First-principles data

formula; symmetry; functional; average volume per atom [Å³/atom]
Br2I2Rb2Sn; I4/mmm, no. 139; r²SCAN; 44.1
KLi3S2; R-3m, no. 166; GGA-PBEsol; 18.2